compound	symmetry	system	functional	remark	result
Ru2Ho3Ge3(010)	Cmcm, #63	terminated by 2 Ho over 2 Ge	r2SCAN	-	Δz of surface Ho (positive away from the slab center) -0.21 Å
Ca6SnO8	Fm-3m	F on O's site, site 24e at 0.22 0 0, in the growth that favours it most	r²SCAN with HSE06 band edges	-	formation energy for EF in the middle of the band gap 0.06 eV
W2Ta2O11	R-3m, #166	O vacancy defect (v(O)), Wyck. 18h, x/a = 0.16, y/b = 0.84, z/c = 0.08	r²SCAN+rVV10 with HSE06 band edges	further charges may be stable	transition level ε(+2/0) measured from the VBM 3.23 eV; transition level ε(+2/0) measured down from the CBM 1.08 eV
Be2MgS3	Cc, #9	Mg self-interstitial (Mg(i))	HSE06	further charges may be stable	transition level ε(+2/+1) measured from the VBM 3.17 eV; transition level ε(+2/+1) measured down from the CBM 0.94 eV; transition level ε(+1/0) measured from the VBM 3.49 eV; transition level ε(+1/0) measured down from the CBM 0.63 eV
rock-salt CaO	Fm-3m	Ca vacancy, in the growth that favours it most	r²SCAN with HSE06 band edges	-	defect formation energy of the +2 charge state for EF at the valence band edge 4.14 eV; defect formation energy of the +1 charge state for EF at the valence band edge 4.24 eV; defect formation energy of the -1 charge state for EF at the valence band edge 4.59 eV; defect formation energy of the -2 charge state for EF at the valence band edge 6.03 eV
trirutile MgBi2O6	-	O self-interstitial (O(i))	r²SCAN with HSE06 band edges	-	zero-phonon line (ZPL) for hole capture at q = +1 0.81 eV; lattice reorganization energy λ (h⁺ capture, initial q = +1) 0.84 eV
beta-Si3N4	P63/m, #176	Si–O complex (Si(N)–O(N))	HSE06	some electrons of O_N–Si_N(-4) may be the host's own; O_N–Si_N(-4) may not be converged	metastable transition level ε(-3/-4) measured from the VBM 5.02 eV; metastable transition level ε(-3/-4) measured down from the CBM 0.75 eV
Al2Ti6N(10-11)	P-3m1, #164	terminated by half a plane of Ti over TiAl	r2SCAN	-	WF 3.8 eV
BaAu2P4	Fddd	(012) surface, ending in Au over P	r2SCAN	-	WF 4.5 eV
VCu3SeS3(10-11)	R3m, #160	terminated by half a plane of Cu over Se, from the bulk band edges	HSE06	-	electron affinity χ 3.0 eV
α-Li3BO3	-	substitutional Zn impurity at the Li site (Zn(Li)), 4e site (0.22, 0.02, 0.89)	r²SCAN with HSE06 band edges	-	transition level ε(+1/-1) measured from the VBM 5.29 eV; transition level ε(+1/-1) measured down from the CBM 1.98 eV; transition level ε(-1/-3) measured from the VBM 6.79 eV; transition level ε(-1/-3) measured down from the CBM 0.48 eV
PrLiO2	P21/c, #14	Pr-on-Li antisite (Pr(Li))	r²SCAN with HSE06 band edges	further charges may be stable; 4f levels left out	transition level ε(+2/+1) measured from the VBM 4.02 eV; transition level ε(+2/+1) measured down from the CBM 0.94 eV; transition level ε(+1/0) measured from the VBM 4.31 eV; transition level ε(+1/0) measured down from the CBM 0.64 eV; transition level ε(0/-1) measured from the VBM 4.55 eV; transition level ε(0/-1) measured down from the CBM 0.41 eV
L12 SnNi3(111)	-	terminated by SnNi3 over SnNi3	r2SCAN	-	E_surf 1.6 J/m^2
ScGeSbO6	P42nm, #102	Sc vacancy defect (v(Sc)), optimal growth conditions for forming the defect	r²SCAN with HSE06 band edges	-	formation energy for EF in the middle of the band gap 4.70 eV
Pd6NbMg(100)	P4/mmm, #123	terminated by 4 Pd over MgNbPd2	r2SCAN	-	WF 4.7 eV
AgSbSO2F6(010)	P21/c, #14	terminated by O (out of SO) over F, O, S (out of SO), 2 F, Ag (out of AgSb), Sb (out of AgSb), 2 F, O (out of SO), F, F, F, O, S (out of SO) and 2 F	r2SCAN	-	occupied surface-state level above the bulk VBM 0.35 eV; tensile surface stress τ averaged over in-plane directions 0.2 N/m